Computed values

Formula, System, Theory, Remark, Potential energy V (zero for the slab at rest with the projectile far away) [eV]
"Si(111), with one CH3 on each top Si atom", "one impact of a neutral 25 eV Ar atom, incident along the normal, aimed at a point 0.1 Å from the highest Si atom, on a line that passes 0.96 Å from H 2.3 Å above the top and 0.99 Å from H 2.3 Å above the top, slab at 0 K, at the moment of the greatest force on the projectile", RPBE on r²SCAN geometries, "not checked against measurements; one trajectory, not a mean", 8.49